According to hybrid DFT (HSE06), rhombohedral Tl3La3NpS8 (R-3m, rhombohedral) has a theoretical band gap of 2.03 eV.

At the DFT (r2SCAN) level, Na2NpTiS4 (P2/m) shows a mean Bader basin volume (Na) of 9.1 Å³, a mean Bader basin volume (Np) of 19.2 Å³, a mean Bader basin volume (Ti) of 11.1 Å³ and a mean Bader basin volume (S) of 30.0 Å³.

At the hybrid DFT (HSE06) level, TlCoSbF6 (P3) shows a theoretical band gap of 4.81 eV.

According to DFT (r2SCAN), monoclinic Fe5CoIr6 (C2/m, monoclinic) has an energy of formation of -0.14 eV/atom.

At the r²SCAN+rVV10 level, cubic Cs2SnGeBr6 (Fm-3m, cubic) shows a mean Bader basin volume (Cs) of 41.3 Å³, a mean Bader basin volume (Sn) of 21.6 Å³, a mean Bader basin volume (Ge) of 16.8 Å³ and a mean Bader basin volume (Br) of 39.2 Å³.

According to DFT (r2SCAN), rhombohedral Ti4Co3Rh (R-3m, rhombohedral) has a field gradient Vzz (Rh) of -1.64 ×10²¹ V/m² and a field gradient's asymmetry (Rh) of 0.00.

According to r²SCAN+U, monoclinic ZnVSi2O6 (C2/c, monoclinic) has a largest spin moment within a sphere of 2.26 μB.

According to DFT (r2SCAN), 1M-K3Co(CN)6 has a gap slope with pressure of 36.8 meV/GPa, a theoretical gap slope with log volume of -0.70 eV, a theoretical least direct gap slope with log volume of -0.74 eV and a hydrostatic bulk modulus of 19.2 GPa.